DFT results

Calculations on V6TiO17 (001) (space group No. 12) with r²SCAN+D4 yield a VBM depth below vacuum of 9.47 eV.
With r²SCAN+D4, we obtain for MoO2 (space group No. 194) (temperature: 300) a LTC in the direction of easiest heat flow at 300 K from the phonon Boltzmann equation at the r2SCAN level of 213.30 W/(m·K), a mean κ_lat at 300 K with no phonon–isotope scattering (r2SCAN phonon BTE) of 168.86 W/(m·K), a four-phonon contribution to the total scattering rate of heat-carrying phonons at 300 K (BTE, r2SCAN) of 1.5 %, a phonon mean free path at which the normalized cumulative κL reaches 0.5 (BTE with r2SCAN, T = 300 K) of 191.3 nm, a κ_lat along the a axis at 300 K from the phonon Boltzmann equation in r2SCAN of 213.30 W/(m·K) and a lattice thermal conductivity along the b axis at 300 K (BTE, r2SCAN) of 213.30 W/(m·K).
Calculations on Ta2CaO6 (space group No. 162) (gap: HSE06, wavelength: 589, thickness: 500) with r2SCAN meta-GGA yield a calculated Kane energy at the minimum direct band gap of 0.24 eV.
In experiments on Cr2CuTe4 (Fd-3m), the ordered moment is 1.982 μB (spinel, for Cr, 298 K, B site) and the saturation moment per atom is 0.71 μB (approximate value). Calculations on Cr2CuTe4 (space group No. 227) with r2SCAN meta-GGA yield a largest atom-resolved magnetic moment of 3.09 μB, a saturation magnetic polarisation Js of 0.36 T, a magnitude of the spin polarization at the Fermi level of 36 % and a lowest energy among non-FM spin configurations, referenced to FM of 29 meV per magnetic atom.
With r²SCAN+rVV10, we obtain for LuPtP (space group F-43m) (remark: without spin-orbit coupling) a calculated band-gap energy of 0.00 eV.
Calculations on antiperovskite Sr3SbN (space group Pm-3m) (temperature: 300) with HSE06 hybrid DFT yield a κL along the highest-κL direction (BTE, HSE06, 300 K) of 2.77 W/(m·K), a κL,avg (300 K, isotopically pure, BTE, HSE06) of 2.77 W/(m·K), a fraction of the scattering of heat-carrying phonons arising from four-phonon (4ph) processes in an HSE06 Boltzmann transport calculation at 300 K of 15.0 %, a phonon mean free path at 50% cumulative lattice thermal conductivity at 300 K (BTE, HSE06) of 5.8 nm, a 300 K lattice thermal conductivity (LTC) along a from the Peierls–Boltzmann equation using HSE06 of 2.77 W/(m·K) and a lattice thermal conductivity along the b axis at 300 K from the Boltzmann transport equation with HSE06 of 2.77 W/(m·K).
With r2SCAN meta-GGA, we obtain for ScZnTl2LiTe4 (space group No. 160) a magnetic moment of 0.00 μ_B/atom.
With HSE06 hybrid DFT, we obtain for Be2B2O5 (space group No. 46) (temperature: 300) a κL along the highest-κL direction (BTE, HSE06, 300 K) of 30.48 W/(m·K), a κL,avg (300 K, isotopically pure, BTE, HSE06) of 20.30 W/(m·K), a fraction of the scattering of heat-carrying phonons arising from four-phonon (4ph) processes in an HSE06 Boltzmann transport calculation at 300 K of 13.7 %, a phonon mean free path at 50% cumulative lattice thermal conductivity at 300 K (BTE, HSE06) of 35.5 nm, a 300 K lattice thermal conductivity (LTC) along a from the Peierls–Boltzmann equation using HSE06 of 10.09 W/(m·K) and a lattice thermal conductivity along the b axis at 300 K from the Boltzmann transport equation with HSE06 of 19.51 W/(m·K).
Calculations on Mg2Ni9Ge8 (space group P-31m) with r2SCAN meta-GGA yield a cell volume per atom of 13.3 A^3/atom.
Calculations on InY3Te6 (110) (space group No. 141) with r2SCAN meta-GGA yield a surface energy per unit area of 0.28 J m-2.
Calculations on AlInAgLiSe4 (110) (space group No. 82) with r²SCAN+rVV10 yield a surface energy per unit area of 0.56 J m-2.
Calculations on monoclinic BaCO3 (space group No. 11) with HSE06 hybrid DFT yield a magnetic moment of 0.00 μ_B/atom.
Calculations on Sn6Zn7K4Sb10 (space group No. 161) (temperature: 300) with Boltzmann equation in r²SCAN yield a r²SCAN-calculated mean κph at 300 K of 0.47 W/(m·K), a minimum over directions of the lattice thermal conductivity κl at 300 K from r2SCAN Boltzmann transport of 0.47 W/(m·K), a highest-to-lowest directional ratio of lattice thermal conductivity κl at 300 K obtained by solving the BTE with r2SCAN force constants of 1.01, a mean relative phonon linewidth at 300 K (BTE, r2SCAN) of 6.40 % and a coherence fraction κC/(κP + κC) at 300 K from r2SCAN BTE calculations of 31.00 %.
Calculations on Na5Ba2Te2 (space group P4/nmm) (wavelength: 800, thickness: 10) with r²SCAN, from the optical spectrum yield a plasma frequency of the conduction electrons of 2.84 eV.
Calculations on CaKBrCl4 (space group No. 62) with HSEsol yield an electronic dielectric constant of 2.69, a wavenumber of the lowest optical phonon at the Γ point of -34 cm^-1 and an ω_max(Γ) with LO–TO splitting of 322 cm^-1.
Calculations on CuLiSi (space group No. 194) with r2SCAN meta-GGA yield a G of 45 GPa and a Young's modulus of 114 GPa.
With r²SCAN+U, we obtain for FeCuO2 (space group No. 119) a calculated Kane energy at the minimum direct band gap of 0.09 eV, a calculated absorption onset relative to the band gap of 0.11 eV, a birefringence (λ = 589 nm) of 0.483 and a refractive index at 589 nm of 2.89.
With Meep, on r²SCAN+rVV10 with the gap of HSE06, we obtain for wurtzite-derived Mg2SbN3 a wire-grid PER at 193 nm of 27.6 dB and a pass-axis transmittance of the wire grid at 193 nm of 24 %.
Calculations on ZrAlTe3 (space group No. 160) with r²SCAN+D4 yield a magnetic moment of 0.00 μ_B/atom.
Calculations on Fe3GePo2 (0001) (space group No. 194) (without spin polarization) with r2SCAN meta-GGA yield a work function of 4.10 eV.
With r2SCAN meta-GGA, we obtain for Al3IrHf2 (10-1) (space group No. 11) a surface energy per unit area of 1.70 J m-2.
With HSE06 hybrid DFT, we obtain for ordered KCdW0.75Mo0.25Te2Cl3 (space group No. 146) a calculated band-gap energy of 1.50 eV.
Calculations on PdPtS2 (space group Pmmm) with r2SCAN meta-GGA yield a crystal density of 8.08 g/cc, a decomposition energy (negative if stable) of 3 meV per atom and a cohesive energy of 4.43 eV/atom.
With r²SCAN, from the optical spectrum, we obtain for Pd2PtAl6 (space group Immm) a plasma frequency of the conduction electrons of 7.40 eV.
Calculations on In10CdCo5 (space group No. 10) with r2SCAN meta-GGA yield a cell volume per atom of 19.7 A^3/atom.
With Boltzmann equation in r²SCAN, we obtain for Ir2YO6 (space group No. 162) (remark: without scattering by spins) a highest-to-lowest directional ratio of lattice thermal conductivity κl at 300 K obtained by solving the BTE with r2SCAN force constants of 1.59, a minimum over directions of the lattice thermal conductivity κl at 300 K from r2SCAN Boltzmann transport of 7.09 W/(m·K) and a r²SCAN-calculated mean κph at 300 K of 9.9 W/(m·K).
Calculations on Na4F (space group No. 166) with isotropic Eliashberg theory in r²SCAN yield a r2SCAN-based critical temperature within the isotropic Migdal–Eliashberg formalism of 0.0 K.
Calculations on Sc2Pt2BiSb (space group F-43m) (temperature: 300, grain: 50) with r2SCAN meta-GGA yield a κL,c(300 K) from DFT (r2SCAN) + phonon BTE of 7.67 W/(m·K) and a ratio of polycrystalline to single-crystal lattice thermal conductivity for 50 nm grains at 300 K in r2SCAN of 35 %.
Calculations on CdSrSi (331) (space group No. 216) with r²SCAN+rVV10 yield a surface energy per unit area of 0.72 J m-2.
Calculations on SbI2 (space group No. 227) (start: r²SCAN) with G0W0@r²SCAN yield a G0W0 quasiparticle weight at the Fermi level (r2SCAN starting point) of 0.60, a band narrowing at EF from r2SCAN to G0W0 of 1 % and a G0W0 occupied bandwidth (r2SCAN starting point) of 0.71 eV.
With HSE06 hybrid DFT, we obtain for CaY4ReIr2AlH24 (space group R3m) a calculated direct gap Eg^dir of 2.91 eV.
Calculations on Ta2NiO6 (space group No. 150) with HSE06, on the structure from r²SCAN+U yield an electronic dielectric constant of 4.94.